Simulation summary

Q: What does DD-PBE0 on HSE06 geometries give for Ti(Si)-Cl(C) in 4H-SiC (4H polytype, charge 0, spin 1/2, on the quasi-cubic site of C and the quasi-cubic site of Si, about Cs symmetry, nucleus: C with 3 Si at 1.84 to 1.87 Å and 1 Ti at 1.96 Å, 1.96 Å from the atom with the most spin) (remark: the ground state is unsure)?
A: The isotropic ¹³C hyperfine coupling a is -8.41 MHz, the axial ¹³C hyperfine coupling b (A∥ = a + 2b) is 0.71 MHz and the net spin on the atom (in its Voronoi cell) is -0.009 electrons.

Task: estimate the HSE06 on r2SCAN geometries result for an O atom (bonded to 3 In at 2.05 to 2.08 Å) in amorphous indium gallium zinc oxide with an atomic ratio of In:Ga:Zn = 2:1:3 (undefected host, quenched structure no. 5) (remark: such values missed their lab check; a learned potential made the glass).
Answer: quadrupole coupling C_Q of ¹⁷O 6.04 MHz

Q: What does r2SCAN on HSE06 geometries give for V(Ga)-S(P) in cubic GaP (charge -1, spin 1/2, about Cs symmetry, nucleus: S with 3 Ga at 2.34 to 2.35 Å, part of the defect, 3.77 Å from the atom with the most spin)?
A: The quadrupole coupling eQVzz/h of ³³S is 17.9 MHz and the net spin on the atom (in its Voronoi cell) is 0.005 electrons.

Q: What does r2SCAN+rVV10 on rescaled r2SCAN geometries give for the bound P–vacancy pair, with the vacancy on the N site, in Ta2N [P-31m] (lowest-energy N site, P coordinated by 6 Ta, vacancy formation energy included, P referenced to P2 gas and N to the pure element) (remark: not checked against measurements)?
A: The solution energy (without zero-point energy) is 2.35 eV and the solution energy (with zero-point energy from r2SCAN) is 2.42 eV.

Q: What does PBEsol give for Cu on Ta's site at the 1/2⟨111⟩ 71° mixed dislocation in Ta [Im-3m] (Burgers vector 1/2⟨111⟩, line along ⟨111⟩, glide plane (110), one defect per 8.5 Å of line) (remark: the same calculation in r2SCAN missed its lab check)?
A: The binding energy to the dislocation (positive if they attract) is 0.82 eV.

Q: What does rev-vdW-DF2 give for SiBr2I2(ads) on Mo5Si3(110) with Si termination (remark: this method missed its lab check)?
A: The adsorption energy (negative if bound) is -2.48 eV and the formation energy (against HBr(g), SiH4(g), HI(g) and H2(g)) is -5.30 eV.

Task: estimate the HSE06 result for an In atom (bonded to 5 O at 2.09 to 2.17 Å; 2.3 Å from the defect's centre; 1.8 Å into the amorphous In3GaZn2O8 from the interface) at an O vacancy (charge +2; 0.4 Å into the amorphous HfO2 from the interface) in a stack of all-amorphous HfO2-on-In3GaZn2O8 stack (remark: one small model of the interface; includes a wider rearrangement of the stack; atoms move off their sites).
Answer: intrinsic-atomic-orbital (IAO) charge of In (ground state) 1.18 e

Q: What does r2SCAN give for an O atom (bonded to 1 In and 2 Ga; 2.89 Å from the defect) at interstitial H (charge +1; as a hydroxyl; nearest metals Ga at 2.3 Å, Zn at 2.4 Å, Zn at 2.4 Å, Ga at 2.7 Å and Ga at 3.0 Å) in amorphous indium gallium zinc oxide with an atomic ratio of In:Ga:Zn = 1:4:1 (remark: such values missed their lab check; a learned potential made the glass; the sign means little, as η is near 1)?
A: The quadrupole coupling C_Q of ¹⁷O is -4.49 MHz and the field-gradient asymmetry η is 0.99.

Q: What does r2SCAN give for the point defect N(Te) in ZnTe [F-43m] (charge -1, Td symmetry, atom: the defect's N, with 4 Zn as neighbours)?
A: The on-site force constant (stiffest axis, with all other atoms held) is 12.4 eV/Å², the on-site force constant (middle axis, with all other atoms held) is 12.4 eV/Å² and the on-site force constant (softest axis, with all other atoms held) is 12.3 eV/Å².

Task: estimate the B3LYP-D4/C-PCM result for the first intermediate in the aqueous cleavage of the Si-O bond of SiF-O at a corner of the prism Si6O9, on the edge between its two triangles, whose other corners bear H (a cluster model of SiO2) by H3PO4 (3 further explicit waters, etchant at 1 mol/L, associative path; at this point: adduct).
Answer: Si-O distance (bond to the leaving group) 1.665 Å

Task: estimate the r2SCAN+rVV10 result for Ho-doped tetragonal (P42/nmc) Hf0.5Zr0.5O2 with Ho on 12.5% of cation sites and compensating vacancies on 3.12% of O sites (fully relaxed Hf14Zr14Ho4O62 supercell, one special quasi-random structure) (remark: not checked against measurements).
Answer: mean optical permittivity 4.81

Task: estimate the HSE06 on r2SCAN geometries result for a Ga atom (bonded to 4 O; 3.48 Å from the defect) at an O vacancy (charge 0; the missing O was bonded to 1 In and 2 Ga; nearest metals Ga at 1.4 Å, Ga at 1.5 Å, In at 3.3 Å, In at 3.4 Å and Ga at 3.5 Å) in amorphous In-Ga-Zn oxide (In:Ga:Zn = 1:2:1) (remark: such values missed their lab check; a learned potential made the glass; includes a lasting rearrangement of the glass).
Answer: quadrupole coupling C_Q of ⁷¹Ga -15.1 MHz

Task: estimate the DD-PBE0 on HSE06 geometries result for Fe(Ga)-B(Ga) in wurtzite GaN [P63mc] (charge 0, spin 5/2, about C1 symmetry, nucleus: Ga with 4 N at 1.95 to 1.96 Å, 3.24 Å from the atom with the most spin).
Answer: quadrupole coupling eQVzz/h of ⁶⁹Ga -2.23 MHz and net spin on the atom (in its Voronoi cell) 0.009 electrons

Task: estimate the CCSD(T)//ωB97X-D3(BJ) result for the gas-phase reaction WCl3F2 + HF → WCl2F3 + HCl (remark: the same calculation in ωB97M-V missed its lab check on transition metals' reaction enthalpies; strong spin-orbit coupling is left out).
Answer: reaction enthalpy at 298 K -2.6 kJ/mol

Task: estimate the r2SCAN result for Ca on Al's site next to interstitial H in wurtzite AlN [P63mc] (net spin 0 μB at charge 0 and 1 μB at charge -1, in a metastable form at charge -1) (remark: one charge is never the lowest (negative U); one vibration describes it poorly; from an extrapolated curve; such values missed their lab check).
Answer: Huang Rhys factor (charge -1, from the geometry of charge 0) 25

Q: What does rev-vdW-DF2 give for the reaction Rh(acac)(cod)* + O* → Rh(CH3C(O)CHC(CH2)O)(cod)* + OH* on Rh(100) (acac: acetylacetonate, cod: 1,5-cyclooctadiene)?
A: The C-H distance in the transition state (breaking bond) is 1.37 Å, the H-O distance in the transition state (forming bond) is 1.35 Å, the magnitude of the transition state's imaginary frequency (rigid slab) is 1527 cm-1, the net Bader charge on the adsorbate in the transition state is -1.01 e and the zero-point correction to the forward barrier is -0.13 eV.

Task: estimate the r2SCAN result for a vacant oxygen site near the boundary between amorphous SiO2 and the (-201) face of β-phase Ga2O3 (6.1 Å into the β-Ga2O3 from interface 1, at a site bonded to 4 Ga, Fermi level at the VBM of β-Ga2O3, against O2 molecules) (remark: one site in one model; not checked against measurements).
Answer: formation energy (charge +1) 3.17 eV and formation energy (charge 0) 5.11 eV

Q: What does PW6B95-D3(BJ)//ωB97X-D3(BJ) give for the product complex (PC) for the abstraction WBr5(g) + GeH3(g) → WBr4(g) + GeH3Br(g) (2S+1 = 3) (remark: not checked against measurements; strong spin-orbit coupling is left out)?
A: The enthalpy at 298 K relative to the separated reactants is -194.4 kJ/mol.

Q: What does r2SCAN+rVV10 give for B1 CaO with 4 substitutional Ba on the Ca sublattice per 16-formula-unit supercell (single quasirandom supercell with P1 symmetry at zero stress, pseudocubic axes a, b, c from shortest to longest) (remark: not checked against measurements; includes local shifts around the defects)?
A: The mean polar displacement of Ca along a is 0.006 Å, the mean polar displacement of Ca along b is 0.037 Å, the mean polar displacement of Ca along c is 0.069 Å and the ionic polarization from formal charges is 9.4 μC/cm².

Task: estimate the ωB97M-V//r2SCAN+rVV10 with a CCSD(T) cluster correction result for the reaction Ge-H* + GaMe3 → Ge-GaMe2* + CH4 (ligand exchange on a hydrogen-ended surface) on H-terminated Ge(100)-(2×1) with one H per dimer atom (cell cross-section 1.28 nm² parallel to the surface) (remark: not checked against measurements).
Answer: activation barrier (from the adsorbed state) 1.14 eV, transition-state energy (relative to the separated reactants) 0.56 eV, reverse barrier (from the adsorbed products) 1.86 eV and overall barrier (largest rise from any state to a later one, desorption included) 1.14 eV

Task: estimate the r2SCAN result for antipolar orthorhombic (Pbca) ZrO2 with uncompensated vacancies on 3.12% of the O sites (clamped to the polar phase's (001) plane at 0% biaxial strain, in its own lowest orientation, Zr32O62 cell) (remark: not checked against measurements).
Answer: shortest edge of the pseudocubic cell 5.044 Å, middle edge of the pseudocubic cell 5.074 Å and longest edge of the pseudocubic cell 5.282 Å

Q: What does r2SCAN + transition-state theory give for an O vacancy in amorphous In-Zn oxide (In:Zn = 1:5) (150-atom sample no. 5) (remark: a learned potential made the glass; not checked against measurements)?
A: The log10 of the diffusivity's Arrhenius prefactor in cm²/s (charge +2, 100 to 400 °C) is -0.5.

Task: estimate the RPBE//rev-vdW-DF2 result for the reaction Si2H6* → 2 SiH3* on Ru/Si-terminated CsCl-type RuSi(110) precovered with 3.1 PF3 per nm² (0.97 nm² of surface per periodic cell) (remark: not checked against measurements; an adsorbate has partly split; it may split as it lands).
Answer: reaction energy (each species adsorbed separately) -0.55 eV

Q: What does r2SCAN+rVV10//rev-vdW-DF2 give for the reaction RhCl(CO)2* → RhCl(CO)* + CO* on Si-terminated MnP-type RhSi(011) (axes b < a < c) precovered with 7.6 Cl per nm² (1.58 nm² of surface per periodic cell) (remark: the same calculation in rev-vdW-DF2 missed its lab check on clean surfaces' barriers; the layer rearranges into a higher form than its reference, and a lower one may exist; an adsorbed state may be short-lived)?
A: The activation barrier from the adsorbed reactant is 0.67 eV.